Simulation summary

We ran rev-vdW-DF2 on the elementary step Ir(hfac)(CO)$_2$* → Ir(CF$_3$C(O)CC(CF$_3$)O)(CO)$_2$* + H* on Zn-precovered Ir(111) (15.5 Zn/nm²) (1.61 nm² cell, hfac: hexafluoroacetylacetonate) and found that its TS C···H distance (bond cleavage) is 1.92 Å, its transition-state imaginary-mode wavenumber with immobile slab atoms, sign dropped is 669 cm-1, its net Bader charge of the adsorbate at the transition state is -1.64 e and its ZPE correction to the forward barrier is -0.24 eV. We ran rev-vdW-DF2 on the reaction Ru(Me-amd)2(CO)2* → Ru(CH3NC(CH3)NCH2)(Me-amd)(CO)2* + H* on Ru(10-15) precovered with 1.8 Me-amd per nm² (1.69 nm² cell, Me-amd: N,N'-dimethylacetamidinate) and found that its TS C···H distance (bond cleavage) is 1.56 Å, its transition-state imaginary-mode wavenumber with immobile slab atoms, sign dropped is 913 cm-1, its net Bader charge of the adsorbate at the transition state is -1.39 e and its ZPE correction to the forward barrier is -0.20 eV. We ran rev-vdW-DF2 on the dissociation of adsorbed (CH$_3$)$_3$CNH$_2$ into adsorbed CH$_3$C(CH$_2$)(CH$_3$)NH$_2$ and H on Cl-precovered Rh(111) (6.0 Cl atoms per nm²) (in-plane cell area 1.01 nm²) (remark: the barrier may be too high, as the path starts above the reactants' lowest state) and found that its TS C···H distance (bond cleavage) is 1.56 Å, its transition-state imaginary-mode wavenumber with immobile slab atoms, sign dropped is 901 cm-1, its net Bader charge of the adsorbate at the transition state is 0.23 e and its ZPE correction to the forward barrier is -0.19 eV. When the reaction Sc(Me-amd)3* → Sc(CH3NC(CH3)NCH2)(Me-amd)2* + H* on Sc/Si-terminated ScSi(010) (axes c < a < b) (Me-amd: N,N'-dimethylacetamidinate) is calculated with rev-vdW-DF2, the TS C···H distance (bond cleavage) is 1.72 Å, the transition-state imaginary-mode wavenumber with immobile slab atoms, sign dropped is 911 cm-1, the net Bader charge of the adsorbate at the transition state is -1.18 e and the ZPE correction to the forward barrier is -0.23 eV. We ran rev-vdW-DF2 on the reaction Mo(CH2CHCH2)Cp(CO)2* → Mo(CH2CCH2)Cp(CO)2* + H* on Mo(321) precovered with 1.8 CH2CHCH2 per nm² (1.67 nm² cell) (remark: the layer rearranges into a higher form than its reference, and a lower one may exist; the search may have missed a lower arrangement of the layer) and found that its TS C···H distance (bond cleavage) is 1.70 Å, its transition-state imaginary-mode wavenumber with immobile slab atoms, sign dropped is 1024 cm-1, its net Bader charge of the adsorbate at the transition state is -3.51 e and its ZPE correction to the forward barrier is -0.15 eV. We ran rev-vdW-DF2 on the transfer of one hydrogen atom from N(CH$_3$)$_2$* to the surface, leaving CH$_3$NCH$_2$*, on Co/Si-terminated CoSi(100) with Si preadsorbed at an areal density of 12.8 nm⁻² (in-plane cell area 1.17 nm²) (remark: the barrier may be too high, as the path starts above the reactants' lowest state; the surface itself rearranges) and found that its TS C···H distance (bond cleavage) is 1.75 Å, its transition-state imaginary-mode wavenumber with immobile slab atoms, sign dropped is 639 cm-1, its net Bader charge of the adsorbate at the transition state is -0.82 e and its ZPE correction to the forward barrier is -0.18 eV. We ran rev-vdW-DF2 on the reaction Ni(CH2CHCH2)(Cp)* → Ni(cyclo[CCHCHCHCH])(CH2CHCH2)* + H* on Al/Ni-terminated NiAl(110) precovered with 5.3 CH3 per nm² (0.94 nm² cell) and found that its TS C···H distance (bond cleavage) is 1.68 Å, its transition-state imaginary-mode wavenumber with immobile slab atoms, sign dropped is 743 cm-1, its net Bader charge of the adsorbate at the transition state is -0.47 e and its ZPE correction to the forward barrier is -0.17 eV. When hydrogen transfer from cyclo[C(CHCH$_3$)CHCHCHCH]* to the Ni/Si-terminated NiSi(010) surface (axes b < a < c), giving cyclo[C(CHCH$_2$)CHCHCHCH]* + H* is calculated with rev-vdW-DF2, the TS C···H distance (bond cleavage) is 1.78 Å, the transition-state imaginary-mode wavenumber with immobile slab atoms, sign dropped is 812 cm-1, the net Bader charge of the adsorbate at the transition state is -1.70 e and the ZPE correction to the forward barrier is -0.17 eV. We ran rev-vdW-DF2 on CH$_2$CHCH$_2$* → CH$_2$CHCH* + H* on Si-terminated RhSi(011) (MnP type, b < a < c) with 6.3 Cl nm⁻² preadsorbed (in-plane cell area 1.58 nm²) (remark: the barrier may be too low, as DFT didn't follow the whole path) and found that its TS C···H distance (bond cleavage) is 1.71 Å, its transition-state imaginary-mode wavenumber with immobile slab atoms, sign dropped is 432 cm-1, its net Bader charge of the adsorbate at the transition state is -0.58 e and its ZPE correction to the forward barrier is -0.21 eV.